crystal	symmetry	system	theory	remark	result
LaLuO$_{3}$	P3m1, trigonal	(11-20) surface plane, 3.7 Å film	PET-OMat-S+D3(BJ) (machine-learned potential)	-	surface energy 1.17 J/m²
CsSbF$_{4}$	C2, monoclinic	point defect O$_{F}$ (1-fold site), 1 in 16	GGA-PBEsol	-	total spin moment per cell 1 Bohr magnetons; largest local spin magnetic moment μ$_{spin}$ 0.194 Bohr magnetons
Li4V4Os4Sn3Pb	P-43m	-	GGA-PBEsol	-	ΔH$_{f}$ -0.08 eV atom⁻¹
Ti$_{5}$Te	Cmmm, orthorhombic	-	BEEF-vdW	-	DOS near E$_{F}$ (about ±0.4 eV) 1.324 states/eV per atom
SrNiSi	P213	-	HSE	doubtful: it includes the strain energy of another functional's geometry	ΔH$_{f}$ -0.52 eV atom⁻¹
V$_{5}$Si	Cmmm, orthorhombic	(010) surface plane, 18.3 Å film	HSE	-	calculated bandgap energy 0.00 eV
ordered LaAs$_{0.5}$Sb$_{0.5}$	P4/mmm, tetragonal	-	PET-MAD-S 1.6 (machine-learned potential)	-	mean atomic volume 32.2 A^3/atom
Nb$_{2}$C	P-3m1, trigonal	point defect Ru$_{Nb}$, 1 in 18	SCAN+rVV10	doubtful: it includes the strain energy of another functional's geometry	energy of substitution 1.26 eV
CaMg$_{2}$Ti$_{2}$O$_{7}$	Imm2, orthorhombic	point defect V$_{Ti}^{×}$, 24-atom cell	r2SCAN+rVV10	-	total spin moment per cell 4 Bohr magnetons; largest local spin magnetic moment μ$_{spin}$ 0.903 Bohr magnetons
Au$_{3}$Ag$_{2}$In$_{3}$	P6$_{3}$/mcm, hexagonal	point defect Cd$_{Ag}$, 1 in 8	HSE12s	-	DOS near E$_{F}$ (about ±0.4 eV) 0.250 states/eV per atom
Ra$_{4}$Mg$_{4}$SbP$_{3}$H$_{4}$	P3m1, trigonal	-	r2SCAN+rVV10	doubtful: it includes the strain energy of another functional's geometry	ΔH$_{f}$ -0.87 eV atom⁻¹
AgCu$_{2}$	C2/m, monoclinic	point defect Pt$_{Ag}$ (13-fold site), 1 in 12	r²SCAN	-	DOS near E$_{F}$ (about ±0.4 eV) 0.290 states/eV per atom